Computed values

compound & symmetry & system & method & remark & result \\
\hline
ZnZr$_2$N & R3m & - & rSCAN & - & average DOS within approximately ±0.2 eV of the Fermi level 0.507 states/eV per atom; average v$_F$ 3.573 10⁵ m/s \\
CaSeS & Cmcm & - & vdW-DF3-opt1 & - & average DOS within approximately ±0.2 eV of the Fermi level 0.059 states/eV per atom \\
ZrInAl$_2$ & P4/mmm & - & r2SCAN-L & - & average DOS within approximately ±0.2 eV of the Fermi level 0.513 states/eV per atom \\
ZrV2N & P4/nmm & on the lattice of ZrTa2N & PBEsol & - & average DOS within approximately ±0.2 eV of the Fermi level 0.968 states/eV per atom \\
Ni$_3$In & Pm$\bar{3}$m & +1.2% uniaxial strain along [001] & LDA & - & average DOS within approximately ±0.2 eV of the Fermi level 1.165 states/eV per atom; average v$_F$ 2.131 10⁵ m/s; spin polarization near the Fermi level -40.14 %; maximum local spin moment 0.226 μ_B \\
Ru$_2$CuNi & P4mm & - & r2SCAN & - & average DOS within approximately ±0.2 eV of the Fermi level 1.091 states/eV per atom; average v$_F$ 3.515 10⁵ m/s; polarization-averaged intraband plasma energy 6.079 eV; intraband plasma energy for polarisation parallel to the basal plane 6.555 eV; bare c-axis plasma frequency ω$_p$,c 4.991 eV; directionally averaged resistivity–mean free path product 5.764 10⁻¹⁶ Ω m² \\
TaNi$_2$Al$_3$ & P4/mmm & - & r2SCAN & - & average DOS within approximately ±0.2 eV of the Fermi level 0.369 states/eV per atom; polarization-averaged intraband plasma energy 4.775 eV; intraband plasma energy for polarisation parallel to the basal plane 4.674 eV; bare c-axis plasma frequency ω$_p$,c 4.970 eV; directionally averaged resistivity–mean free path product 13.00 10⁻¹⁶ Ω m²; ρλ figure of merit for basal-plane transport 13.79 10⁻¹⁶ Ω m² \\
VZrCN & P4/nmm & on the lattice of VTiCN & HISS+SOC & - & average DOS within approximately ±0.2 eV of the Fermi level 0.332 states/eV per atom \\
Ba$_2$SrIn & P4/mmm & - & HISS+SOC & - & average DOS within approximately ±0.2 eV of the Fermi level 0.598 states/eV per atom; average v$_F$ 3.796 10⁵ m/s \\
Ti2TaCu & P4/mmm & - & OFR2 & - & average DOS within approximately ±0.2 eV of the Fermi level 1.251 states/eV per atom; average v$_F$ 3.153 10⁵ m/s \\
Zr2Sn & P63/mmc & - & PBEsol & doubtful & average DOS within approximately ±0.2 eV of the Fermi level 0.392 states/eV per atom; intraband plasma energy for polarisation parallel to the basal plane 1.539 eV; ρλ figure of merit for basal-plane transport 73.01 10⁻¹⁶ Ω m² \\
MgSrPdAg & R3m & - & TM & - & average DOS within approximately ±0.2 eV of the Fermi level 0.391 states/eV per atom; average v$_F$ 7.586 10⁵ m/s \\
PdNiGa & P4/nmm & - & r2SCAN+rVV10 & - & average DOS within approximately ±0.2 eV of the Fermi level 0.488 states/eV per atom \\
Sr$_2$TaO$_4$ & I4/mmm & at 2 GPa & r2SCAN+rVV10 & - & average DOS within approximately ±0.2 eV of the Fermi level 0.345 states/eV per atom \\
CuPdSn$_8$ & C222 & - & optPBE-vdW & - & average DOS within approximately ±0.2 eV of the Fermi level 0.450 states/eV per atom \\
B11 TiAg & P4/nmm & +2.4% uniaxial strain along [110], other dimensions held & SCAN & - & average DOS within approximately ±0.2 eV of the Fermi level 0.384 states/eV per atom; average v$_F$ 4.563 10⁵ m/s; strain-induced change in total energy 5.344 meV per atom; σ$_{uniaxial}$ (tensile > 0) 4.202 GPa \\